First-principles data

| crystal | symmetry | case | functional | remark | result |
|---|---|---|---|---|---|
| rocksalt PbTe | - | Zn replacing Pb, sublattice concentration 1/16 | PET-OMat-S (machine-learned potential) | - | substitution energy E_sub 0.4 eV |
| MgNi6Ge6 (magnesium nickel germanide) | P6/mmm | (10-11)-oriented surface, d_slab = 7.6 Å | PET-OMat-S (machine-learned potential) | - | specific surface energy 1.0 J/m2 |
| Ga2PSb | I-42d | (110)-oriented surface, d_slab = 12.3 Å | HSE06 | - | ionization potential (IP) 5.3 eV |
| Hf2TiSe6 (hafnium titanium selenide) | C2/m | - | HSE06+D3 | - | crystallographic density Dx 6.625 g/cm³; average nearest-neighbor distance 2.598 Å; unit-cell parameter a 14.08 Å; length of lattice vector b 3.676 Å; unit-cell parameter c 8.944 Å; β (conventional cell) 107.9 degrees |
| Li2TeCl6 | P-31m | - | r²SCAN+D3(BJ) | - | calculated lowest direct bandgap 2.936 eV |
| Sc2Mn2CSi2 | I4/mmm | (100)-oriented surface, d_slab = 5.7 Å | r²SCAN | - | average nearest-neighbor distance 2.199 Å; smallest interatomic separation 1.898 Å |
| intermetallic Ta10Nb | - | film, in (001) orientation,, ≈7-Å-thick layer, film plane {510} in the underlying cubic frame, outermost Ta exchanged for V | HSE06 | - | average DOS within approximately ±0.2 eV of the Fermi level 0.723 states/eV per atom |
| Hf2Ta5NbC6 | Cm | close pair | r²SCAN+SOC | - | average DOS within approximately ±0.4 eV of the Fermi level 0.379 states/eV per atom |
| ZrS | P4/nmm | W substituting for Zr, 5% W | LDA | - | average DOS within approximately ±0.4 eV of the Fermi level 0.540 states/eV per atom |
| Ga4NP2As | P3m1 | (11-20)-oriented surface, d_slab = 9.3 Å | PBEsol | doubtful: the cells may differ in a second way, such as a distortion that only some of them made, so their differences needn't come from the stated change | electron affinity (EA) 4.0 eV |
| intermetallic Ti3TaRu2 | P4/mmm | - | PBEsol+DMFT | - | highest long-lived on-site d-electron moment in the paramagnetic (PM) phase 0.069 Bohr magnetons; largest instantaneous d-shell magnetic moment 1.590 Bohr magnetons |
| HfTiAsP | P-3m1 | (11-20)-oriented surface, d_slab = 5.4 Å | r²SCAN | - | electron work function 4.2 eV |
| Th2NSbO | - | film, in (100) orientation,, thickness ≈ 10 Å, Zr substituted for the outermost Th | r²SCAN | - | electron work function 3.5 eV |
| intermetallic NiAu5Cu6 | Cmmm | (010)-oriented surface, d_slab = 17.5 Å | r²SCAN+rVV10 | doubtful: it includes the strain energy of another functional's geometry | specific surface energy 1.6 J/m2 |
| Nb2S | C2/m | (100) surface, 6.8 Å film | HSE06 | doubtful: it includes the strain energy of another functional's geometry | specific surface energy 1.1 J/m2 |
| intermetallic Y2RhZn6 | P-3m1 | (11-20)-oriented surface, d_slab = 11.1 Å | LDA | - | average DOS within approximately ±0.2 eV of the Fermi level 0.627 states/eV per atom |
| Ga3Al2B3P8 | P222 | neutral O interstitial, 32-site supercell, all Δμ = 0 relative to the elemental phases | r²SCAN | - | formation energy E_f -2.0 eV |
| Pt3Au | Pm-3m | Co substituting for Au, 1 in 8 | PBEsol | - | average DOS within approximately ±0.4 eV of the Fermi level 1.101 states/eV per atom; spin polarization ratio near the Fermi energy -11.77 %; total spin moment ms of the cell 3.371 Bohr magnetons; largest local magnetic moment (spin contribution) 2.113 Bohr magnetons |
| Ca4PtBiO (calcium platinum bismuth oxide) | I4mm | N replacing O, sublattice concentration 1/5 | PBEsol | - | average DOS within approximately ±0.4 eV of the Fermi level 0.320 states/eV per atom |
| double perovskite La2NiPtO6 | - | - | HSE12s | - | calculated energy gap 3.9 eV |
| La2CoNiO6 (lanthanum cobalt nickel oxide) | R-3 | (11-20)-oriented surface, d_slab = 8.1 Å | PBEsol | doubtful | spin polarization ratio near the Fermi energy -61.53 % |
| Au2SnSb (gold tin antimonide) | R-3m | (11-20)-oriented surface, d_slab = 14.2 Å | HSE06 | doubtful: it includes the strain energy of another functional's geometry | specific surface energy 0.6 J/m2 |
| α′-Ag3In | Pm-3m | Pd replacing Ag, sublattice concentration 1/24 | r²SCAN | doubtful | average DOS within approximately ±0.4 eV of the Fermi level 0.313 states/eV per atom |
| intermetallic SrZn5 | P6/mmm | Zr replacing Sr, sublattice concentration 1/6 | r²SCAN+D3(BJ) | - | substitution energy E_sub 0.4 eV |